Simulation summary

* Ni2GeO4 (space group Fd-3m, cubic), substitutional rhodium on the germanium site (Rh(Ge)), substituted fraction x = 1/4: r²SCAN ΔE_sub 4.75 eV
* tetragonal Pt2Si, substitutional bismuth on the platinum site (Bi(Pt)), substituted fraction x = 1/32: GGA-PBEsol density of states within about 0.4 eV of the Fermi energy 0.321 states/eV per atom
* YAu2Ga2 (space group P4/nmm), (100) surface, 6.4 Å film: GGA-PBEsol density of states within about 0.2 eV of the Fermi energy 0.754 states/eV per atom
* W2Si (space group Fddd, orthorhombic): N12 density of states within about 0.4 eV of the Fermi energy 0.519 states/eV per atom
* (001)-oriented Zr2CuSi4 surface (space group Cmcm, orthorhombic), 5.5 Å thick: LDA density of states within about 0.2 eV of the Fermi energy 0.549 states/eV per atom
* chalcopyrite AgInS2 (space group I-42d, tetragonal), substitutional rhodium on the silver site (Rh(Ag)), substituted fraction x = 1/8: r2SCANh computed largest eigenvalue gap in the neighborhood of the Fermi level 0.739 eV, computed energy gap between occupied and unoccupied states 0.000 eV, cell spin magnetic moment 2 μB, largest on-site spin moment 1.381 μB; vs expt.: undoped AgInS2 (chalcopyrite, I-42d): band gap = 1.9 eV (direct, at unspecified low temperature, electroreflectance)
* (100)-oriented Pd2Au3In2 surface (space group C2/m, monoclinic), 8.6 Å thick: r²SCAN surface energy γ 1.20 J m⁻²
* Sc2RuSn (space group P4/mmm, tetragonal): SCAN+rVV10 (remark: doubtful: it includes the strain energy of another functional's geometry) formation energy per atom -0.74 eV atom⁻¹
* TiGeO4 (space group P21/c, monoclinic): r²SCAN volume per atom 9.9 Å^3/atom
* (001)-oriented LaPb surface (space group I41/amd, tetragonal), 22.1 Å thick: HSE12 density of states within about 0.2 eV of the Fermi energy 0.386 states/eV per atom
* L12 TiAl3 (space group Pm-3m, cubic): HSE density of states within about 0.4 eV of the Fermi energy 0.428 states/eV per atom
* (100)-oriented Cs2TiBr5I surface (space group I4mm, tetragonal), 15.3 Å thick: HSE E_vac − E_VBM 6.75 eV
* Sr2AuGe3 (space group Fmmm, orthorhombic), neutral gold vacancy (V(Au)), 24-site supercell, all Δμ = 0 relative to the elemental phases: HSE (remark: doubtful: it includes the strain energy of another functional's geometry) energy of formation 1.38 eV
* ordered Cd0.75Hg0.25Se (space group Pmn21, orthorhombic), substitutional bismuth on the selenium site (Bi(Se)) (site 1 of 3), substituted fraction x = 1/16: HSE computed largest eigenvalue gap in the neighborhood of the Fermi level 0.441 eV, computed energy gap between occupied and unoccupied states 0.000 eV
* CdTiTeO6 (space group P312, trigonal): GGA-PBEsol Hill shear modulus 47.01 GPa, Young's modulus E in the Hill approximation 125.1 GPa, elastic stiffness constant C11 255.2 GPa, elastic stiffness constant C12 137.8 GPa, elastic stiffness constant C13 70.58 GPa
* Gd2Bi2S3O3 (space group Cm, monoclinic): LC-ωPBE magnetic moment 1.40 μ_B/atom
* (110)-oriented TaMo10 surface (space group C2/m, monoclinic), 4.1 Å thick: HSE computed energy gap 0.00 eV
* (110)-oriented NbCo2Al3 surface (space group P4/mmm, tetragonal), 8.0 Å thick: HSE density of states within about 0.2 eV of the Fermi energy 0.464 states/eV per atom
* Fe4CoSi, (101) film, about 11 Å thick (on the ordered crystal's own axes), with Ni for the outermost Fe: AM05 magnetic moment 1.36 μ_B/atom
* (110)-oriented MnFe5Ni4 surface (space group P4mm, tetragonal), 3.4 Å thick: HSE electron work function 4.29 eV
* K2NaH3Cl6 (space group C2/m, monoclinic): GGA-PBEsol KHCl2–NaHCl2 mixing energy (R-3m endmembers as reference) 2.667 meV/atom
* HfTaSi, (100) slab, ~11 Å thick, indexed on the ordered crystal's axes, outermost Ta replaced by Zr: BEEF-vdW electron work function 3.99 eV
* Hf2S2SeTe (space group P1): r2SCAN-L density of states within about 0.4 eV of the Fermi energy 0.149 states/eV per atom
* MgLaSn (space group I4/mmm, tetragonal), neutral oxygen at an interstitial site (O(i)), 30-atom supercell: LDA (remark: doubtful: the average over energy may be far from the value at the Fermi level itself, and can even change the other way) density of states within about 0.4 eV of the Fermi energy 0.474 states/eV per atom